First-principles data

Calculations on initially bare W(110), after adsorbing 7.1 H per nm² (0.85 nm² cell) with r2SCAN+rVV10 yield a back-bond scission count per cell of 0.0.